DFT results

crystal	space group	case	functional	remark	result
BeMg₃Te₄	Cm, monoclinic	-	r²SCAN	-	static relative permittivity 7.9
BaCu₃	R-3m, rhombohedral	-	HSEsol	doubtful	⟨vF⟩ 5.808 10⁵ m/s
BiTeF	P3m1	+0.8% uniaxial strain along [11-20]	r2SCAN+D3(BJ)-ATM+SOC	-	average volume per atom 25.2 Å³/atom
PrIrPt	Imma, orthorhombic	-	GGA-PBEsol	-	unit cell dimension a 5.319 Å; length of lattice vector b 5.384 Å; lattice parameter c 7.595 Å; density ρ 16.13 g cm⁻³; mean nearest-neighbour (NN) spacing 2.824 Å; minimum distance from Ir to its nearest neighbors 2.680 Å